DFT results

Compound	Space group	Case	Functional	Remark	Result
trigonal IrPdRh	P-3m1	(10-10) facet, t_film = 7.0 Å	BEEF-vdW	-	electronic density of states near the Fermi level (within about 0.2 eV) 1.552 states/eV per atom
Ru3Co3Ni2Al4	P2/m	(100) surface, 6.1 Å film	GGA-PBEsol	-	electronic density of states near the Fermi level (within about 0.2 eV) 1.150 states/eV per atom; spin polarization around the Fermi energy -30.23 %; largest on-site spin moment 1.198 Bohr magnetons
tetragonal CaRh2Y	P4/mmm	-	r²SCAN	-	electronic density of states near the Fermi level (within about 0.2 eV) 0.353 states/eV per atom; ⟨vF⟩ 8.081 10⁵ m/s
Ir4Al	I4/m	(100) surface, 9.0 Å film	LDA	-	electronic density of states near the Fermi level (within about 0.2 eV) 0.926 states/eV per atom
trigonal As2Cu2U	P-3m1	-	HSE	-	electronic density of states near the Fermi level (within about 0.2 eV) 0.119 states/eV per atom; spin polarization around the Fermi energy 99.84 %; largest on-site spin moment 1.897 Bohr magnetons
orthorhombic Bi2GeRh3	Cmc21	(0 1 0) facet, t_film = 10.1 Å	optB88-vdW	doubtful: the cell, or its vacuum, may be too small for this result	electronic density of states near the Fermi level (within about 0.2 eV) 0.531 states/eV per atom
rhombohedral RhSr2Zn	R3m	(11-20) facet, t_film = 8.6 Å	r2SCAN+D3(BJ)	doubtful	electronic density of states near the Fermi level (within about 0.2 eV) 0.594 states/eV per atom
monoclinic Se8Sn2TaZr	P2/m	isolated sheet, 1-layer-thick film	rMS-RPBEl	-	electronic density of states near the Fermi level (within about 0.2 eV) 0.159 states/eV per atom